Relaxed structures from a DFT study of the aqueous cleavage of the Si-Si bond of Si(NH2)3-SiH3 (a cluster model of silicon-rich nitride) by water; 3 further explicit waters

They can include metastable forms and fragments. Learned potentials proposed many of the starting structures.

The reactants' complex (17 H, 3 N, 4 O and 2 Si atoms, singlet), relaxed in B3LYP-D4 in a continuum of water:
26
pbc="F F F"
N -1.094 -0.956 0.481
Si 0.638 -0.818 0.478
N 1.125 -1.765 -0.902
N 1.012 0.86 0.279
Si 1.655 -1.502 2.487
O -2.026 0.353 -1.88
O 0.322 -0.375 -3.24
O -2.17 2.931 -0.812
O -0.831 2.512 1.654
H -1.475 -1.902 0.423
H -1.251 0.198 -2.466
H 2.132 -1.892 -1.02
H 0.683 -2.683 -0.999
H 1.932 1.173 0.592
H 0.82 1.27 -0.638
H 1.161 -0.717 3.652
H 3.137 -1.361 2.441
H 1.344 -2.936 2.741
H -1.767 -0.119 -1.047
H -2.109 2.041 -1.23
H 0.951 0.351 -3.364
H -1.579 -0.463 1.234
H -1.35 1.954 2.254
H -1.75 2.813 0.067
H -0.162 1.898 1.252
H 0.65 -0.864 -2.437

The products' complex (17 H, 3 N, 4 O and 2 Si atoms, singlet), relaxed in B3LYP-D4 in a continuum of water:
26
pbc="F F F"
N -1.189 1.259 -0.758
Si 0.036 0.119 -1.19
N -1.396 -1.161 -1.721
N 1.41 1.552 -0.814
Si -1.095 1.031 2.745
O 0.5 0.076 -2.817
O 2.537 -0.447 1.615
O -0.373 -3.021 0.854
O 0.74 -0.923 -0.194
H -0.991 2.151 -0.315
H -2.164 1.003 -0.638
H -0.981 -2.018 -2.097
H -2.029 -0.798 -2.44
H 1.291 2.418 -1.349
H 1.391 1.81 0.178
H 0.184 1.565 2.224
H -1.049 1.039 4.231
H -1.307 -0.358 2.28
H -2.219 1.891 2.302
H 1.286 0.577 -3.072
H 1.846 -0.619 0.889
H 2.359 1.216 -0.997
H 0.054 -2.208 0.418
H -0.186 -3.754 0.251
H 3.317 -0.951 1.342
H -1.972 -1.447 -0.924

An intermediate (17 H, 3 N, 4 O and 2 Si atoms, singlet), relaxed in B3LYP-D4 in a continuum of water:
26
pbc="F F F"
N 0.913 1.946 0.829
Si 0.024 0.494 0.547
N 1.328 -0.468 1.806
N -1.238 1.571 -0.65
Si -1.754 -0.072 2.002
O 0.347 -0.532 -0.658
O 1.08 0.475 -2.987
O 1.891 -2.649 -0.573
O -1.76 -1.674 -1.786
H 1.652 2.026 1.521
H 0.603 2.86 0.513
H 1.369 -0.097 2.761
H 1.105 -1.464 1.881
H -1.965 0.964 -1.04
H -1.715 2.355 -0.194
H -1.513 0.43 3.387
H -3.074 0.474 1.572
H -1.921 -1.551 2.121
H -0.958 -1.237 -1.37
H 2.281 -0.42 1.431
H -0.728 1.955 -1.453
H 0.826 0.104 -2.087
H 1.294 -1.837 -0.604
H 1.725 -3.111 -1.407
H 2 0.76 -2.886
H -1.81 -1.301 -2.677

An intermediate (17 H, 3 N, 4 O and 2 Si atoms, singlet), relaxed in B3LYP-D4 in a continuum of water:
26
pbc="F F F"
N 0.402 0.786 1.274
Si 0.138 0.629 -0.452
N 0.04 -0.948 -1.214
N 2.25 0.315 -0.567
Si 0.379 2.534 -1.823
O -1.601 0.809 -0.228
O -2.931 -0.969 1.363
O -0.519 -1.478 2.723
O 0.525 -3.069 0.646
H -0.286 1.37 1.749
H 1.329 1.035 1.614
H 0.758 -1.22 -1.884
H -2.112 0.839 -1.05
H 2.792 1.107 -0.21
H 2.574 0.154 -1.525
H 0.205 3.792 -1.037
H -0.667 2.562 -2.888
H 1.695 2.65 -2.517
H 0.19 -2.66 1.474
H -0.873 -1.198 -1.591
H 2.535 -0.505 -0.021
H -2.462 -0.334 0.761
H -0.093 -0.71 2.257
H -1.438 -1.432 2.376
H -3.194 -1.706 0.791
H 0.367 -2.351 -0.019

An intermediate (17 H, 3 N, 4 O and 2 Si atoms, singlet), relaxed in B3LYP-D4 in a continuum of water:
26
pbc="F F F"
N -0.882 -3.171 0.321
Si -0.958 -1.511 0.055
N -0.699 -0.546 1.608
N -2.522 -1.056 -0.384
Si 2.931 0.117 0.524
O 0.282 -1.01 -0.873
O 0.731 2.812 -0.761
O -0.096 1.028 -2.69
O -1.152 2.159 1.106
H -1.607 -3.689 0.812
H -0.011 -3.691 0.251
H 0.265 -0.628 1.958
H -1.319 -0.848 2.369
H -3.074 -1.626 -1.022
H -2.821 -0.083 -0.395
H 3.134 0.118 2.033
H 4.338 -0.29 0.117
H 3.092 1.624 0.312
H 0.476 2.224 -1.514
H 1.176 -0.699 -0.419
H 1.551 2.415 -0.413
H -0.488 2.432 0.42
H 0.512 0.909 -3.435
H 0.033 0.232 -2.122
H -2.016 2.295 0.687
H -0.876 0.485 1.455

An intermediate (17 H, 3 N, 4 O and 2 Si atoms, singlet), relaxed in B3LYP-D4 in a continuum of water:
26
pbc="F F F"
N 1.504 -1.585 0.908
Si 0.881 -0.452 -0.227
N 1.829 -1.487 -1.696
N -0.064 0.487 1.244
Si 2.128 1.483 -0.772
O -2.789 0.168 -0.295
O -1.794 2.547 -0.064
O -2.54 -1.08 1.968
O -0.507 -0.711 -1.081
H -2.404 -2.02 1.778
H 1.386 -1.491 1.913
H 1.66 -1.072 -2.617
H 2.845 -1.554 -1.581
H 0.568 0.79 1.99
H -0.788 -0.111 1.677
H 2.205 2.444 0.366
H 3.529 1.145 -1.156
H 1.538 2.225 -1.925
H -2.29 1.667 -0.19
H -3.503 -0.027 -0.918
H -0.562 1.328 0.907
H -1.421 -0.358 -0.77
H -2.731 -0.652 1.066
H 2.186 -2.301 0.679
H -2.338 3.064 0.547
H 1.472 -2.448 -1.75

An intermediate (17 H, 3 N, 4 O and 2 Si atoms, singlet), relaxed in B3LYP-D4 in a continuum of water:
26
pbc="F F F"
N 0.875 -0.258 0.918
Si -0.444 0.564 -0.066
N -0.27 -0.828 -1.518
N -0.642 2.017 1.344
Si 1.216 1.937 -1.244
O -1.805 1.28 -0.945
O -1.178 -3.141 0.91
O 1.557 -2.781 0.226
O -1.614 -0.436 0.791
H 2.18 -3.093 0.899
H 0.569 -0.453 1.874
H -0.653 -0.497 -2.407
H 0.698 -1.114 -1.691
H 0.25 2.332 1.736
H -1.203 1.67 2.127
H 1.925 2.928 -0.365
H 2.332 1.149 -1.868
H 0.687 2.771 -2.376
H -0.223 -3.175 0.687
H -1.548 1.928 -1.614
H -1.123 2.844 0.981
H -2.516 -0.268 0.489
H 1.355 -1.811 0.477
H 1.734 0.286 1.007
H -1.375 -2.171 0.9
H -0.785 -1.679 -1.274

An intermediate (17 H, 3 N, 4 O and 2 Si atoms, singlet), relaxed in B3LYP-D4 in a continuum of water:
26
pbc="F F F"
N -0.738 0.914 1.396
Si -1.212 0.51 -0.223
N -1.802 -1.261 0.402
N -0.625 2.264 -0.853
Si 1.481 -3.019 -0.361
O -2.765 0.721 -0.793
O 2.001 0.036 1.34
O 2.256 2.307 -0.243
O -0.117 -0.173 -1.262
H 2.764 2.123 -1.048
H -1.148 0.413 2.183
H -2.188 -1.809 -0.374
H -2.535 -1.217 1.118
H 0.389 2.381 -0.663
H -1.113 3.059 -0.426
H 0.66 -4.066 0.387
H 1.588 -3.767 -1.685
H 2.845 -3.411 0.196
H -2.991 1.556 -1.226
H 1.059 0.314 1.47
H -0.602 1.889 1.657
H -0.738 2.361 -1.867
H 2.28 1.464 0.272
H 1.915 -0.77 0.782
H 0.367 -0.999 -0.969
H -1.03 -1.819 0.789
